Simulation summary

| Crystal | Case | Theory | Remark | Result |
|---|---|---|---|---|
| bare Si(001)-2×1 surface with one Ga atom buried just below the reaction site | reaction SiH2Cl2(g) → SiHCl2* + H* (dissociative adsorption) at the two atoms of one dimer (bare Si and bare Si), 2.36 nm² surface cell | transition-state theory on HSE06-D3(BJ)//r2SCAN+rVV10 | r2SCAN+rVV10 missed its lab check on barriers | log10 k_ads→TS (k in s⁻¹) at 800 °C 11.3; log10 k_ads→TS (k in s⁻¹) at 1000 °C 11.4 |
| H-covered Si(001)-2×1, strained by +3.0% in its plane | reaction SiCl2(g) + H* → SiHCl2* (insertion in a surface bond) at a surface Si atom, 2.51 nm² surface cell | transition-state theory on rev-vdW-DF2//r2SCAN+rVV10 | not checked against measurements | log10 k_ads→TS (k in s⁻¹) at 800 °C 9.1; log10 k_ads→TS (k in s⁻¹) at 1000 °C 9.6 |
| clean (110) surface of InAs | reaction Sb (adatom) + As (top layer) → Sb (top layer) + As (adatom) (an adatom's exchange into the top layer), 1.57 nm² surface cell | transition-state theory on r2SCAN+rVV10 | not checked against measurements; a lower path may exist | log10 of the rate constant in s⁻¹ at 400 °C 5.5; log10 of the rate constant in s⁻¹ at 550 °C 6.8; log10 of the rate constant in s⁻¹ at 700 °C 7.6 |
| clean Si(001)-(2×1) surface | reaction GeH4(g) → GeH3* + H* (dissociative adsorption; GeH3 goes to the Ge atom and H to the Si atom) at the two atoms of one dimer (bare Si and bare Ge), 2.36 nm² surface cell | transition-state theory on r2SCAN+rVV10 | this method missed its lab check on barriers | log10 k_ads→TS (k in s⁻¹) at 800 °C 10.6; log10 k_ads→TS (k in s⁻¹) at 1000 °C 10.9 |